First-principles data

O-on-Cl defect in suspended monolayer β-ZrNCl; HSE06 (remark: such sites, shapes and spins missed their lab check); net magnetic moment from spin at q = 0 1 μB; nearest-neighbour O–Zr distance in charge state 0 2.10 Å; q_Bader(O), charge state 0 -1.33 e; net magnetic moment from spin at q = -1 0.0 μB; nearest-neighbour O–Zr distance in charge state -1 2.13 Å; q_Bader(O), charge state -1 -1.33 e
adsorbed cyclo-C(CHCH₂)CHCHCHCH on the (111) surface of iridium; rev-vdW-DF2 (remark: this method missed its lab check); formation energy w.r.t. CH₄(g) + H₂(g) 4.99 eV
bare Mo(110) surface, reaction [C5H4N]* + Mo(NtBu)2(NMe2)2 → NMe2* + [C5H4N]Mo(NtBu)2(NMe2)* (Mo(NtBu)2(NMe2)2 = bis(tert-butylimido)bis(dimethylamido)molybdenum) at a full inhibitor layer of pyridine (bound by pyridine → C5H4N* + ½ H2; 4.6 per nm²), less one molecule per cell,, 1.54 nm² of surface per supercell; optB88-vdW//r²SCAN+rVV10 (remark: not checked against measurements; from a constrained structure, not a true saddle); energy of the transition state with respect to the separated reactants 1.08 eV
β-Si₃N₄, magnesium substitutional on silicon (MgSi), charge -2, Cs symmetry, local vibrational mode: the 3rd highest of 3, mostly of atoms other than the defect's Mg; r2SCAN (remark: may lie within the host's longitudinal optical band); fraction of the mode's kinetic energy on an N atom 1.94 Å from the defect's Mg (larger fraction of 2 such atoms) 0.70; squared amplitude of the normalized mass-weighted eigenvector on a nearby Si atom (larger value of 2 such atoms) 0.09; squared amplitude of the normalized mass-weighted eigenvector on a nearby Si atom (smaller value of 2 such atoms) 0.08; fraction of the mode's kinetic energy on an N atom 1.94 Å from the defect's Mg (smaller fraction of 2 such atoms) 0.03
polar orthorhombic (Pca21) ZrO2 with In on 3.12% of the cation sites and Ta on 3.12% of the cation sites, stress-free, one quasi-random Zr30InTaO64 cell, uniform polarization reversal with the polar and spacer layers swapping roles; r2SCAN (remark: not checked against measurements; another path to the same state is lower); ferroelectric switching barrier 66.6 meV per formula unit
amorphous phase of In-Ga-Zn-O with 1:2:1 cation stoichiometry, O atom (bonded to 2 Ga and 1 Zn; to 1 In, 2 Ga and 1 Zn without the defect; 3.04 Å from the defect) at interstitial H (charge -1; as H on metal; nearest metals Zn at 1.6 Å, In at 1.9 Å, Ga at 2.8 Å, In at 2.9 Å and In at 2.9 Å); LAK on r²SCAN geometries (remark: such values missed their lab check; a learned potential made the glass; usually not the lowest form at this charge); C_Q(¹⁷O) 4.15 MHz
SrAuSi3 (space group I4mm), r2SCAN structure; LAK + Boltzmann transport with a constant mean free path (remark: not checked against measurements); Δρ⊥/ρ0 (orbital, averaged over three axes, Bλ = 100 T·nm) 1.4 %; Δρ⊥/ρ0 (orbital, averaged over three axes, Bλ = 1000 T·nm) 21 %; orbital Δρ∥/ρ0 averaged over three axes at Bℓ = 100 T·nm 0.73 %; orbital Δρ∥/ρ0 averaged over three axes at Bℓ = 1000 T·nm 5.1 %
amorphous In-Ga-O with In:Ga = 2:1, Ga atom (bonded to 4 O; 2.86 Å from the defect) at interstitial H (charge -1; as H on metal; nearest metals Ga at 1.5 Å, Ga at 2.6 Å, Ga at 2.9 Å, In at 2.9 Å and In at 3.3 Å); r2SCAN (remark: not checked against measurements; a learned potential made the glass; usually not the lowest form at this charge; includes a lasting rearrangement of the glass; without the cell's charged background, about 0.2 eV higher per unit of positive charge; with the core hole its sign may differ); Ga 1s binding energy shift in the initial-state approximation, relative to the Ga mean in the pristine film -0.37 eV; initial-state Ga 1s core-level binding energy shift relative to the same atom in the defect-free structure -0.09 eV
amorphous Ga₂O₃ (a-Ga₂O₃), O atom (bonded to 3 Ga; 3.30 Å from the defect) at an O vacancy holding two H (charge 0; as two H on metals; the missing O was bonded to 3 Ga; nearest metals Ga at 1.6 Å, Ga at 1.8 Å, Ga at 2.7 Å, Ga at 2.8 Å and Ga at 3.4 Å); r2SCAN (remark: such values missed their lab check; a learned potential made the glass); C_Q(¹⁷O) 5.97 MHz; electric field gradient asymmetry parameter 0.35
amorphous InGaZnO₄ generated with a cooling rate of 270 K/ps, O atom (neighbours In at 2.05 Å (which has 5 O), In at 2.05 Å (5 O), In at 2.10 Å (6 O)), defect-free quenched configuration #1, spectral broadening 1 eV, measured ZnO peak used as the energy calibration standard; r²SCAN with a full core hole (remark: not checked against measurements; a learned potential made the glass); O K-edge XAS peak cross-section (1st of 4 peaks) 0.72 Mb; O K-edge absorption cross section at the 2nd of 4 peaks 0.81 Mb; O K-edge XANES peak cross-section (peak 3 of 4) 0.63 Mb; cross section at the 4th of 4 maxima in the O K-edge XANES 0.45 Mb
NaCl-type YAs, DFT-r2SCAN optimised crystal structure; LAK; ρλ at constant λ 136 ×10⁻¹⁶ Ω m²
gaseous BOI, name: iodooxoboron; ωB97M-V//ωB97X-D3(BJ) (remark: not checked against measurements); vertical IP 10.97 eV; adiabatic ionisation energy 10.93 eV; adiabatic electron affinity 0.69 eV; vertical electron detachment energy of the anion 2.31 eV